DFT results

Calculations on Cs₂NaCo(CN)₆ [#14] with r²SCAN yield an electron effective mass m* of 33.00 m_e.